Simulation summary

B1WC gives orthorhombic zinc silicon phosphide (space group Aem2) (lattice parameters set to ZnGeP2 values) a calculated band-gap energy of 1.04 eV. As measured, unstrained ZnSiP2 (chalcopyrite, I-42d) has a band gap of 2.1 eV.

PBEsol+SOC gives monoclinic CsVAs2O7 (space group C2) (biaxially strained by +4.5% in the (010) plane) a net spin moment of 0.18 μ_B/atom.

r²SCAN predicts that cubic Pt7Pb intermetallic (space group Fm-3m) (lattice parameters set to Pt7Ge values) has a density of states within about 0.2 eV of the Fermi energy of 1.019 states/eV per atom, a Voigt–Reuss–Hill shear modulus of 63.21 GPa, a VRH Young's modulus of 177.8 GPa, a second-order elastic constant C11 of 380.4 GPa, a second-order elastic constant C12 of 283.0 GPa and a second-order elastic constant C44 of 75.23 GPa.

BEEF-vdW gives cubic Nb6FeRu intermetallic (space group Pm-3) an atomic volume of 16.8 Å³ per atom.

r²SCAN gives rhombohedral Au2Ag3 intermetallic (space group R-3m) a lattice parameter a of 2.892 Å, a c lattice constant of 35.97 Å, a ρ of 13.72 g/cm³, a mean NN distance of 2.892 Å and a shortest interatomic distance involving Au of 2.892 Å.

PBEsol gives monoclinic nickel silicide Ni5Si2 (space group C2/c) (remark: doubtful: it relaxed to a cell whose proportions differ from the given one's by over 8%) a lowest ω_opt(Γ) (< 0 if imaginary) of 56.93 cm^-1.

rev-vdW-DF2 gives triclinic SnC2N2Se2 (space group P-1) (at p = 3 GPa) an atomic volume of 18.5 Å³ per atom.

HSE03 predicts that ZnOsPd6 (space group P4/mmm) has a calculated band-gap energy of 0.00 eV.

HSE06 predicts that Mg3Cd3S4Se2 (space group P3m1) (+3% biaxial strain in the (0001) plane, other dimensions held) has a calculated Eg^dir of 2.270 eV, a hole effective mass (harmonic mean over directions) of 0.544 m₀, an energy relative to the unstrained structure of 16.33 meV per atom and an avg. in-plane stress (+ = tension) of 3.415 GPa.

Stillinger-Weber (force field) predicts that monoclinic ordered Hg0.6Zn0.4Se (space group Cm) has a Voigt–Reuss–Hill shear modulus of 21.81 GPa, a VRH Young's modulus of 58.06 GPa, a VRH Poisson's ratio of 0.331, a longitudinal wave speed cL in a polycrystal of 3.452 km s⁻¹, a polycrystalline shear wave velocity of 1.735 km s⁻¹ and a Debye temperature ΘD from the average sound velocity of 196.0 K.

PBEsol predicts that tetragonal Sc3Co2Zn intermetallic (space group P4/mmm) (non-spin-polarized) has a lattice parameter a of 3.105 Å, a c lattice constant of 9.742 Å, a ρ of 5.624 g/cm³ and a mean NN distance of 2.693 Å.

HSE06 predicts that orthorhombic CsKMoOF5 (space group Imm2) (biaxially strained by -1% in the (010) plane) has an atomic volume of 20.5 Å³ per atom.